| Crystal | System | Method | Shortest bond from adsorbate Ir to surface Ir [Å] | Shortest bond from adsorbate C to surface Ir [Å] | Longest Ir-C bond length within the adsorbate [Å] | Longest C-C bond length within the adsorbate [Å] |
|---|---|---|---|---|---|---|
| Ir(cyclo[C(CHCH3)CHCHCHCH])(cod) adsorbed on Ir(211) | cod: 1,5-cyclooctadiene | rev-vdW-DF2 | 2.63 | 2.11 | 2.16 | 1.54 |